{"compound": "gas-phase reaction Mo(EtCp)2H2 + NH3 → Mo(EtCp)H2(NH2) + EtCpH", "method": "PBE0-D3(BJ)", "remark": "not checked against measurements", "reaction enthalpy at 298 K [kJ/mol]": 219.2, "reaction entropy at 298 K and 1 bar [J/(mol K)]": 71}
{"compound": "I adatom layer on the (111) face of iridium", "system": "A = 1.03 nm²", "method": "r²SCAN+rVV10//rev-vdW-DF2", "mean formation energy per adsorbate (6.8 per nm², against I2(g)) [eV]": -1.90, "mean formation energy per adsorbate (7.8 per nm², against I2(g)) [eV]": -1.72, "mean formation energy per adsorbate (8.7 per nm², against I2(g)) [eV]": -1.43}
{"compound": "vacancy of N in free-standing monolayer h-BN", "method": "hybrid DFT (HSE06)", "most stable charge with Fermi level in mid gap [e]": 0.00, "highest stable charge [e]": 1, "lowest stable charge [e]": -1}
{"compound": "Al-doped wurtzite Zn0.67Mg0.33O with Al on 4.17% of cation sites and charge-compensating vacancies on 2.08% of cation sites", "system": "zero external stress, random alloy modelled by one Zn29Mg16Al2O48 SQS, no domain walls", "method": "DFT (r2SCAN)", "remark": "the same calculation in r2SCAN+rVV10 missed its lab check", "piezoelectric constant d33 [pm/V]": 15.0, "piezoelectric constant d31 [pm/V]": -6.7, "piezoelectric constant d15 [pm/V]": -10.3, "piezoelectric constant d33,f of a clamped film (along c) [pm/V]": 7.74}
{"compound": "Ge at the Mo(001)/TiN(001) coincidence interface", "system": "Γ = 1/0.79 atoms/nm², 8:9 interface supercell, twisted by 45°, TiN lattice strained -0.7% and -0.7%", "method": "DFT (r2SCAN)", "remark": "not checked against measurements; an idealized interface, with no sites tried inside the TiN", "free-surface segregation energy from a substitutional site in bulk Mo (negative if bound) (solute on the TiN fracture surface) [eV]": 0.46}
{"compound": "gaseous Mo(CO)2(NO)", "system": "name: dicarbonyl(nitrosyl)molybdenum", "method": "ωB97X-D3(BJ)", "zero-point energy [eV]": 0.644, "lowest harmonic wavenumber [cm-1]": 70, "highest harmonic wavenumber [cm-1]": 2094}
{"compound": "reaction Co(O)H(g) + e⁻ → CoH⁻(g) + O(g)", "method": "r²SCAN-D4//ωB97X-D3(BJ)", "remark": "not checked against measurements; a ground state's spin is unsure", "thermochemical threshold energy at 0 K [eV]": 3.67}
{"compound": "Cs5Hg19", "space_group": "I4/m", "system": "r2SCAN structure", "method": "r²SCAN + spin-orbit coupling + Boltzmann transport with a constant relaxation time", "remark": "the same calculation in r2SCAN missed its lab check on Hall coefficients for a constant mean free path", "ordinary weak-field Hall coefficient at 295 K (negative if electron-like) (field along a) [×10⁻¹⁰ m³/C]": -37.4, "ordinary weak-field Hall coefficient at 295 K (negative if electron-like) (field along c) [×10⁻¹⁰ m³/C]": -21.4, "ordinary weak-field Hall coefficient at 295 K (negative if electron-like) (averaged over directions) [×10⁻¹⁰ m³/C]": -32.1}
{"compound": "Si vacancy near the interface of SiO2 on Si(001) under 1.5% biaxial tension", "system": "7.6 Å deep on the Si side of interface 1, 4 Si bonds at the site", "method": "hybrid DFT (HSE06)", "remark": "one site in one model; this method missed its lab check", "vertical level above valence band of Si (charge 0 to -1) [eV]": 0.84, "relaxation energy after the vertical transition (charge 0 to -1) [eV]": 0.28, "vertical level above valence band of Si (charge -1 to 0) [eV]": 0.34, "relaxation energy after the vertical transition (charge -1 to 0) [eV]": 0.21, "mass-weighted displacement ΔQ between the charge states (0/-1) [amu^½ Å]": 5.3}
{"compound": "R-stacked bilayer MoS2 sliding from the AbA BcB to the AbA CaC configuration", "system": "ε_biaxial = +2%, registry given bottom first, anions in caps", "method": "optB86b-vdW", "remark": "not checked against measurements; sensitive to the choice of valence shells", "energy of a shear domain wall (Frenkel-Kontorova model) [eV/nm]": 0.907, "energy of a tensile domain wall (Frenkel-Kontorova model) [eV/nm]": 1.472, "width of a tensile domain wall (Frenkel-Kontorova model) [nm]": 5.91}
{"compound": "amorphous SiO2 with 4.1 OH per nm²", "system": "reaction O-H* + MoO2Cl2 → O-MoO2Cl* + HCl at a full inhibitor layer of butyltrihydroxysilane (bound by Si(nBu)(OH)3 + H* → SiC4H11O2* + H2O; 2.8 per nm²), less one molecule per cell,, 1.45 nm² cell", "method": "HSE06-D3(BJ)//r²SCAN+rVV10", "remark": "not checked against measurements; one patch of a glass that a learned potential made; the slab has a lower form", "transition-state energy (relative to the separated reactants) [eV]": -0.58, "activation barrier (from the adsorbed state) [eV]": 0.45, "reaction energy (from the separated reactants to the adsorbed products) [eV]": -1.04, "reaction energy (from the separated reactants to the separated products) [eV]": -0.63}
{"compound": "amorphous InGaZnO4", "system": "O atom (neighbours Zn at 1.88 Å (which has 4 O), Zn at 1.90 Å (4 O), In at 2.00 Å (5 O)), defect-free, melt-quenched sample 7, broadened by 1 eV, energy scale aligned to the experimental peak of ZnO", "method": "r²SCAN with half a core hole", "remark": "not checked against measurements; a learned potential made the glass", "peak cross-section of the O K-edge absorption (1st of 4 peaks) [Mb]": 1.15, "peak cross-section of the O K-edge absorption (2nd of 4 peaks) [Mb]": 0.73, "peak cross-section of the O K-edge absorption (3rd of 4 peaks) [Mb]": 0.52, "peak cross-section of the O K-edge absorption (4th of 4 peaks) [Mb]": 0.51}
{"compound": "(CH3)2NNH2(ads) → CH3N(CH2)NH2(ads) + H(ads) on Mo(110) at a CH2CHCHCH2 precoverage of 1.8 nm⁻²", "system": "A = 1.12 nm²", "method": "harmonic transition-state theory on rev-vdW-DF2", "remark": "this method missed its lab check on clean surfaces' barriers; may be too fast, as any rise to the separated fragments isn't counted", "log10 of the forward rate constant in s⁻¹ (200 °C)": 10.4, "log10 of the forward rate constant in s⁻¹ (300 °C)": 10.8, "log10 of the forward rate constant in s⁻¹ (400 °C)": 11.1}
{"compound": "Ir_Ni in NiAl(110) (Al/Ni-terminated, site depth 0.2 Å)", "method": "r²SCAN+rVV10 on rescaled rev-vdW-DF2 geometries", "remark": "the same calculation in rev-vdW-DF2 missed its lab check on pure metals", "substitution energy (Ir taken from solid Ir, Ni returned to ferromagnetic solid Ni) [eV]": -0.74, "segregation energy (from the like site 4.2 Å deep, negative if this site is favored) [eV]": -0.21}
{"compound": "amorphous InGaZnO_x (In/Ga/Zn molar ratio 1/3/2)", "system": "Zn atom (bonded to 5 O; 3.85 Å from the defect) at an O vacancy holding one H (charge +1; as H on metal; the missing O was bonded to 1 In and 2 Ga; nearest metals Ga at 1.8 Å, In at 2.1 Å, Ga at 2.8 Å, Ga at 3.2 Å and Ga at 3.2 Å)", "method": "HSE06 on r²SCAN geometries", "remark": "such values missed their lab check; a learned potential made the glass", "quadrupole coupling C_Q of ⁶⁷Zn [MHz]": 15.9}
{"compound": "amorphous InGaZnO_x (In/Ga/Zn molar ratio 3/1/2)", "system": "In atom (bonded to 5 O; 3.40 Å from the defect) at an O vacancy holding one H (charge +1; as H on metal; the missing O was bonded to 2 In, 1 Ga and 1 Zn; nearest metals Zn at 1.8 Å, In at 2.0 Å, In at 2.1 Å, Ga at 2.8 Å and Ga at 3.5 Å)", "method": "DFT (r2SCAN)", "remark": "such values missed their lab check, which had only other elements; a learned potential made the glass", "quadrupole coupling C_Q of ¹¹⁵In [MHz]": -268, "field-gradient asymmetry η": 0.57}